{"compound": "AuCdSn2", "space_group": "#164", "method": "PBE", "cell volume per atom [Å^3/atom]": 26}